{"formula": "EuAu2", "sg": "Imma", "xc": "r2SCAN meta-GGA", "bulk modulus [GPa]": 71}
{"formula": "C7H3N2O6Rb", "sg": "C2/c", "xc": "r2SCAN+rVV10", "quadrupole coupling size (N) [MHz]": 1.17, "highest NQR line (N) [MHz]": 0.893}
{"formula": "ZrNi2Al3", "sg": "P6/mmm", "xc": "r2SCAN meta-GGA", "field gradient Vzz (Zr) [×10²¹ V/m²]": 6.33, "field gradient's asymmetry (Zr)": 0.00, "quadrupole coupling size (Zr) [MHz]": 26.9, "highest NQR line (Zr) [MHz]": 8.08, "field gradient Vzz (Ni) [×10²¹ V/m²]": -1.34, "field gradient's asymmetry (Ni)": 0.00}
{"formula": "Ag2SrTeO6", "sg": "P21/c", "xc": "r2SCAN meta-GGA", "energy above hull [meV/atom]": 76, "cohesive energy [eV/atom]": 3.85, "density [g/cm³]": 6.43, "formation energy with spin-orbit coupling [eV/atom]": -1.158}
{"formula": "Ti-Fe-Ir compound Ti2Fe3Ir", "sg": "P63/mmc", "xc": "r2SCAN meta-GGA", "unscreened plasma energy of free electrons [eV]": 2.57, "least unscreened plasma energy over polarisations [eV]": 2.28, "lowest plasmon [eV]": 9.72, "plasmonic quality −ε1/ε2 at 633 nm": 0.12, "sunlight absorbed by an opaque piece [%]": 39, "daylight through a 10 nm film [%]": 19}
{"formula": "Tl3ScB2O6", "sg": "P-3m1", "xc": "r2SCAN meta-GGA", "field gradient Vzz (Sc) [×10²¹ V/m²]": 0.36, "field gradient's asymmetry (Sc)": 0.00, "quadrupole coupling size (Sc) [MHz]": 1.94, "highest NQR line (Sc) [MHz]": 0.415, "field gradient Vzz (B) [×10²¹ V/m²]": 2.68, "field gradient's asymmetry (B)": 0.00}
{"formula": "Nd2AlGe6", "sg": "C2/m", "xc": "r2SCAN meta-GGA", "electrons per atom (filled shells, Nd 5d)": 2.3, "band centre from the Fermi level (filled shells, Nd 5d) [eV]": -2.88, "electrons per atom (filled shells, Al 3p)": 1.9, "band centre from the Fermi level (filled shells, Al 3p) [eV]": -5.05, "electrons per atom (filled shells, Ge 4s)": 1.3, "band centre from the Fermi level (filled shells, Ge 4s) [eV]": -8.94}
{"formula": "La-Mg-Pd-Sn compound LaMgPd4Sn2", "sg": "R-3m", "xc": "r2SCAN meta-GGA", "reflectance (450 nm) [%]": 37, "reflectance (550 nm) [%]": 42, "reflectance (633 nm) [%]": 61, "reflectance (650 nm) [%]": 65}